DFT results

K3VO3S in P21/m was studied in r2SCAN+rVV10, where its atomic volume equals 20.0 Å3/atom. Within r²SCAN, Sr2ThMn2As4 in C2/m is found to have an atomic volume of 25.6 Å3/atom.